Computed values

crystal; space group; system; method; remark; isotropic part of the ¹¹⁵In hyperfine interaction [MHz]; ¹¹⁵In dipolar hyperfine coupling T (A∥ = A_iso + 2T) [MHz]
cubic In₂O₃; -; Mn dopant on an In site, charge 0, spin 2, on the In site with 6 O at a mean 2.19 Å, about C2 symmetry, nucleus: In with 6 O at 2.14 to 2.25 Å, 3.39 Å from the atom with the most spin, mean of 2 alike; r2SCAN on HSE06 geometries; the isotropic part lacks core polarization; 9.99; 0.48
monoclinic InGaZnO₄; P2/m; Sn–vacancy complex (Sn_In–V_In), Ga and Zn ordered in rows, charge -1, spin 1/2, on the In site with 6 O at a mean 2.19 Å and the In site with 6 O at a mean 2.19 Å, about C1 symmetry, nucleus: In with 6 O at 2.13 to 2.22 Å, 5.06 Å from the atom with the most spin; PBEsol on HSE06 geometries; the isotropic part lacks core polarization; -6.81; 0.27